First-principles data

PBEsol (partly with r2SCAN force constants) + T-matrix and Boltzmann transport run on MgO (Fm-3m), Sb on Mg's site, charge +3, no free-carrier scattering, 1e20 defects/cm³ (remark: the same calculation in r2SCAN missed its lab check on dopants that give free carriers; the defect's scattering is probably a little low) finished: lattice thermal conductivity at 300 K (with only the defect's force-constant change) = 43.2 W/(m K)
ωB97X-D3(BJ) run on gaseous BMe(OH)2⁺, doublet, cation of: dihydroxy(methyl)borane finished: B-C distance = 1.901 Å, shortest B-O distance (center to ligand) = 1.303 Å, longest B-O distance (center to ligand) = 1.310 Å, smallest C-B-O angle = 108 degrees, largest C-B-O angle = 111 degrees, O-B-O angle = 141 degrees
r2SCAN+rVV10 run on amorphous Al2O3 with 7.2 OH per nm², reaction MoF6 → MoF5* + F* at a full inhibitor layer of butylphosphonic acid (bound by BuPO3H2 + OH* → PC4H10O3* + H2O; 5.4 per nm²), 1.11 nm² cell (remark: not checked against measurements; from a constrained structure, not a true saddle; one patch of a glass that a learned potential made; the reference layer relaxed to a lower form; the slab has a lower form) finished: transition-state energy (relative to the separated reactants) = 5.01 eV, activation barrier (from the adsorbed state) = 5.40 eV, shift of the transition-state energy by the inhibitor (inhibited less uninhibited surface, each at its best site) = 6.81 eV
r2SCAN meta-GGA run on amorphous InGaZnO4 of low density (5.24 g/cm³), In atom (neighbours O at 2.01, 2.06, 2.11 and 2.17 Å; nearest metal In at 3.39 Å), defect-free, quenched sample 2 (remark: not checked against measurements; a learned potential made the glass) finished: initial-state In 1s binding-energy shift (relative to its element's mean in the defect-free film) = 0.17 eV
RPBE//rev-vdW-DF2 run on CH3CHCH adsorbed on Si-terminated tetragonal WSi2(112) (remark: the same calculation in rev-vdW-DF2 missed its lab check) finished: formation energy (against CH4(g) and H2(g)) = 2.70 eV
r2SCAN+rVV10 run on a-SiO₂ surface with OH coverage of 4.1 nm⁻², etch step (*O)2SiF2 + PF3(g) → (*O)SiF3 + *OPF2 (PF3 breaking the Si-O back bond; once the site has reacted with 1 HF), reacting Si: initial d(Si-F) = 1.57, 1.58 Å, d(Si-O) = 1.60, 1.61 Å, 1.61 Å bond broken, 1.45 nm² supercell (remark: one patch of a glass that a learned potential made; one site of one small amorphous model; the surface is metastable, as it has a lower form) finished: change in the cell's outward dipole (with the products adsorbed, from the surface before the step) = -0.07 e Å
scalar-relativistic r2SCAN run on isolated neutral B–Co diatomic system, lowest-energy state found, classical scattering from the repulsive branch, as a function of c.m. collision energy (remark: not checked against measurements) finished: momentum-transfer cross section (at 100 eV) = 1.70 Å², momentum-transfer cross section (at 300 eV) = 0.981 Å², momentum-transfer cross section (at 1000 eV) = 0.436 Å², momentum-transfer cross section (at 3000 eV) = 0.176 Å²
HSE06 on r2SCAN geometries run on amorphous In-Ga-Zn oxide (In:Ga:Zn = 1:1:4), O atom (bonded to 2 Ga and 1 Zn; 2.61 Å from the defect) at interstitial H (charge -1; as H on metal; nearest metals Ga at 1.6 Å, Zn at 2.6 Å, Zn at 2.9 Å, Zn at 3.0 Å and Zn at 3.0 Å) (remark: such values missed their lab check; a learned potential made the glass; usually not the lowest form at this charge) finished: quadrupole coupling C_Q of ¹⁷O = 6.20 MHz
transition-state theory on r2SCAN+rVV10 run on Mo(110) surface covered by half a monolayer of oxygen on triply coordinated sites in a (2×1) pattern, aniline adsorbed, 1.12 nm² of surface per supercell (remark: not checked against measurements) finished: Arrhenius activation energy of molecular desorption (250 °C) = 1.25 eV, log10 of the prefactor of molecular desorption in s⁻¹ (250 °C) = 17.9, log10 of the rate constant of molecular desorption in s⁻¹ (150 °C) = 3.0, log10 of the rate constant of molecular desorption in s⁻¹ (250 °C) = 5.8, log10 of the rate constant of molecular desorption in s⁻¹ (350 °C) = 7.8, log10 of the rate constant of molecular desorption in s⁻¹ (450 °C) = 9.1
HSE06 (relaxed in HSE06) + transition-state theory with r2SCAN prefactors run on H_i defect in amorphous In-Ga oxide, cation ratio In:Ga = 3:1, realization no. 1 of the 180-atom cell (remark: a learned potential made the glass; the activation energy is too high, to judge by measurements) finished: log10 of the defect's diffusivity in cm²/s (charge +1, at 100 °C) = -17.9, log10 of the defect's diffusivity in cm²/s (charge +1, at 200 °C) = -14.4, log10 of the defect's diffusivity in cm²/s (charge +1, at 300 °C) = -12.1, log10 of the defect's diffusivity in cm²/s (charge +1, at 400 °C) = -10.5
r2SCAN+rVV10 run on polar orthorhombic (Pca21) ZrO2 with Sr on 3.12% of the cation sites and compensating vacancies on 1.56% of the O sites, clamped to the polar phase's (001) plane at +3% biaxial strain, in its own lowest orientation, one quasi-random Zr31SrO63 cell finished: mean Bader charge of Sr = 1.60 e, mean Bader charge of Zr = 2.69 e, mean Bader charge of O = -1.35 e
r2SCAN+rVV10 run on W/o-Hf₀.₅Zr₀.₅O₂/W stack in short circuit ((001)-oriented Pca2_1 film, (110)-oriented metal), 8 cation planes thick, ordered alloy, bcc W strained to fit the film, single domain, polarization counted from cubic fluorite, with Si in place of all the outermost cations at its top interface, polarized toward the top interface, planes counted from the interface that the polarization points away from (remark: not checked against measurements) finished: density of states at the Fermi level in cation plane 1 = 0.12 per eV per cation, density of states at the Fermi level in cation plane 2 = 0.0077 per eV per cation, density of states at the Fermi level in cation plane 3 = 0.00043 per eV per cation, density of states at the Fermi level in cation plane 4 = 4e-05 per eV per cation, density of states at the Fermi level in cation plane 5 = 7.7e-05 per eV per cation, density of states at the Fermi level in cation plane 6 = 0.00075 per eV per cation
ωB97M-V/SMD//B3LYP-D4 run on intermediate in the aqueous cleavage of the Ge-O bond of Ge(GeH3)3-OH (a cluster model of germanium) by H3PO4, 3 further explicit waters, etchant at 1 mol/L, associative path; at this point: adduct finished: Ge-O Wiberg bond order (bond to the leaving group) = 0.24, intrinsic atomic orbital charge on the central Ge = 0.38 e, intrinsic atomic orbital charge on the leaving O = -0.75 e
transition-state theory on optB88-vdW//r2SCAN+rVV10 run on bare (110) face of tungsten, reaction MoCp2H2 → MoH(C5H5)2* + H* (MoCp2H2 = bis(cyclopentadienyl)dihydridomolybdenum), 1.13 nm² surface unit cell, gas-phase pressure of 10 Pa (remark: r2SCAN+rVV10 missed its lab check on sticking probabilities) finished: log10 of the reverse rate constant in s⁻¹ (250 °C) = 8.7, log10 of the reaction probability per collision (250 °C) = 0.0
ωB97M-V//ωB97X-D3(BJ) run on fragmentation of gaseous COS⁺ to CS⁺ and a neutral O atom (remark: not checked against measurements) finished: dissociation energy at 0 K = 7.37 eV
r2SCAN meta-GGA run on polar orthorhombic (Pca21) ZrO2 with Mo on 12.5% of the cation sites and compensating vacancies on 6.25% of the cation sites, stress-free, one quasi-random Zr26Mo4O64 cell, single domain, axis 1 the long one and 3 along the polarization as counted from fluorite (remark: not checked against measurements) finished: elastic constant C44 = 61 GPa, elastic constant C55 = 35 GPa, elastic constant C66 = 68 GPa